{"formula": "Al5N2As3", "sg": "Imm2", "xc": "DFT-r2SCAN", "theoretical density [g/cm3]": 3.823, "mean distance to the closest neighbouring atom [Å]": 2.084, "lattice parameter along the a axis [Å]": 3.625, "b-axis length [Å]": 18.25, "c [Å]": 5.090, "average first-shell bond length around the Al site [Å]": 1.985}
{"formula": "CsAg2Cl3", "sg": "Immm", "xc": "DFT (LDA)", "m_h* (harmonic average over directions) [mₑ]": 0.849}
{"formula": "Hg3ZnSeTe3", "sg": "Pmm2", "case": "biaxial ε_∥ = +0.8%, (001) plane", "xc": "r²SCAN+D4", "volume per atom [A^3/atom]": 32}
{"formula": "1T-niobium(IV) telluride", "sg": "P-3m1", "case": "+1.5% axial strain in the [11-20] direction", "xc": "r²SCAN+D3(BJ)", "lowest q = 0 optical phonon frequency ν_opt (minus sign if imaginary) [1/cm]": 112.0}
{"formula": "TiAu5", "sg": "P-62m", "xc": "DFT-HSE06", "volume per atom [A^3/atom]": 17}
{"formula": "NbRu", "sg": "Cmcm", "xc": "DFT-PBEsol", "DOS within ~0.2 eV of E_F [states/eV per atom]": 0.756, "mean Fermi velocity ⟨v_F⟩ [10⁵ m/s]": 4.048, "Drude plasma energy ħω_p averaged over directions [eV]": 5.088, "orientation-averaged ρλ product [10⁻¹⁶ Ω m²]": 9.225}
{"formula": "BaCaZnBi2", "sg": "Cmc21", "xc": "DFT-r2SCAN", "volume per atom [A^3/atom]": 33}
{"formula": "SnPb3C2Ge2", "sg": "Pmm2", "case": "biaxial ε_∥ = +0.8%, (001) plane", "xc": "DFT (LDA)", "calculated band-gap energy [eV]": 0.0}
{"formula": "BaMgB2O5", "sg": "C2", "case": "biaxial ε_∥ = -0.5%, (100) plane", "xc": "DFT-HSE06", "lattice parameter along the a axis [Å]": 6.394, "b-axis length [Å]": 9.177, "c [Å]": 4.089, "theoretical density [g/cm3]": 3.675, "mean distance to the closest neighbouring atom [Å]": 1.577, "shortest Ba–neighbor distance in the first coordination shell [Å]": 2.709}
{"formula": "MgRuNiAl", "sg": "F-43m", "xc": "DFT (LDA)", "volume per atom [A^3/atom]": 13}
{"formula": "CdZn3O4", "sg": "R-3m", "xc": "MACE-MPA-0+D3(BJ) (machine-learned potential)", "remark": "without LO-TO splitting", "highest-frequency Γ mode without LO–TO splitting [1/cm]": 510}
{"formula": "orthorhombic silicon(IV) sulfide", "case": "+3% axial strain in the [100] direction", "xc": "DFT (LDA)", "remark": "doubtful: it relaxed to a cell whose proportions differ from the given one's by over 8%", "energy difference ΔE with respect to the unstrained lattice [meV per atom]": 0.268, "uniaxial stress (tension positive) [GPa]": 0.152}
{"formula": "YCuMg5", "sg": "P4/mmm", "xc": "PET-OMat-S (machine-learned potential)", "volume per atom [A^3/atom]": 23}
{"formula": "BaSrPdGa", "sg": "R3m", "case": "at p = 6 GPa", "xc": "DFT-HSE06", "remark": "without LO-TO splitting", "highest-frequency Γ mode without LO–TO splitting [1/cm]": 160}
{"formula": "NaAg2BiCl6", "sg": "R3", "xc": "TM", "remark": "doubtful: it includes the strain energy of another functional's geometry", "E_f [eV/atom]": -1.0}
{"formula": "BaCu2Al", "sg": "R-3m", "xc": "PET-MAD-S 1.6 (machine-learned potential)", "remark": "without LO-TO splitting", "highest-frequency Γ mode without LO–TO splitting [1/cm]": 304}